DFT results

Nb4SnC2P(11-20) in P-6m2, No. 187, 6.5 Å slab by HSE06 -> N(E) within ~0.2 eV of E_F 0.417 states/eV per atom
HfZr2Co3(10-10) in P-3m1, No. 164, 3.8 Å slab by HISS -> N(E) within ~0.2 eV of E_F 0.375 states/eV per atom, spin polarization P close to the Fermi level 50.82 %, highest spin moment of any atom 1.702 Bohr magnetons
HfTa2Se6 in C2/m, No. 12, ultrathin sheet, layer count 1 by r2SCAN+D3(BJ) -> N(E) within ~0.2 eV of E_F 0.503 states/eV per atom
Ca2ScO3(001) in Immm, No. 71, 4.9 Å slab by HSE06 -> N(E) within ~0.2 eV of E_F 0.287 states/eV per atom
MgCoAs(010) in Pnma, No. 62, 7.9 Å slab by r2SCAN-L -> N(E) within ~0.2 eV of E_F 0.680 states/eV per atom
RhIn2(111) in Fm-3m, No. 225, 14.5 Å slab by PBEsol (remark: doubtful) -> N(E) within ~0.2 eV of E_F 0.597 states/eV per atom
Sc5CoAg4(110) in P4/mmm, No. 123, 6.9 Å slab by PBEsol -> N(E) within ~0.2 eV of E_F 1.021 states/eV per atom, highest spin moment of any atom 0.000 Bohr magnetons
HfCoSi(010) in Pnma, No. 62, 5.7 Å slab by r2SCAN -> N(E) within ~0.2 eV of E_F 0.574 states/eV per atom
Au3Ge2(100) in P-1, No. 2, 9.8 Å slab by HSE06 -> N(E) within ~0.2 eV of E_F 0.318 states/eV per atom
Sr2PdGa3 in P-6m2, No. 187 by LDA -> N(E) within ~0.2 eV of E_F 0.660 states/eV per atom
TiGa(001) in I41/amd, No. 141, 9.6 Å slab by LDA -> N(E) within ~0.2 eV of E_F 0.809 states/eV per atom
Pd3Au(100) in I4/mmm, No. 139, 5.9 Å slab by LDA -> N(E) within ~0.2 eV of E_F 1.872 states/eV per atom
Nb2RuAl3(10-10) in P63/mmc, No. 194, 4.5 Å slab by r2SCAN+SOC -> N(E) within ~0.2 eV of E_F 0.508 states/eV per atom
NiCu4(101) in I4/mmm, No. 139, 5.0 Å slab by HSE06 -> N(E) within ~0.2 eV of E_F 0.334 states/eV per atom
Nb2NiGe2(100) in C2/m, No. 12, 8.6 Å slab by PBEsol -> N(E) within ~0.2 eV of E_F 0.599 states/eV per atom
WMoGeSi3(010) in Cmcm, No. 63, 4.0 Å slab by HISS -> N(E) within ~0.2 eV of E_F 0.530 states/eV per atom
MgAgSn(110) in F-43m, No. 216, 18.2 Å slab by MS-B86bl -> N(E) within ~0.2 eV of E_F 0.395 states/eV per atom
Cr3Rh4(100) in I4/mmm, No. 139, 5.3 Å slab by PBEsol (remark: doubtful: the cells may differ in a second way, such as a distortion that only some of them made, so their differences needn't come from the stated change) -> N(E) within ~0.2 eV of E_F 1.229 states/eV per atom
MnPd3Ga2 in P4/mmm, No. 123 by r2SCAN -> N(E) within ~0.2 eV of E_F 0.401 states/eV per atom, spin polarization P close to the Fermi level -7.77 %, highest spin moment of any atom 4.235 Bohr magnetons
Zr3FeCu(100) in C2/m, No. 12, 7.8 Å slab by r2SCAN -> N(E) within ~0.2 eV of E_F 1.000 states/eV per atom
HfIn2(001) in I41/amd, No. 141, 13.4 Å slab by PBEsol -> N(E) within ~0.2 eV of E_F 0.425 states/eV per atom
Co4Ga3Al in P4/mmm, (110) surface, 10.0 Å film by r2SCAN -> N(E) within ~0.2 eV of E_F 0.549 states/eV per atom
Pd5Se(010) in C2/m, No. 12, 8.7 Å slab by HISS -> N(E) within ~0.2 eV of E_F 0.471 states/eV per atom
Ti2AgAl3 in Cmmm, No. 65 by r2SCAN+SOC -> N(E) within ~0.2 eV of E_F 0.445 states/eV per atom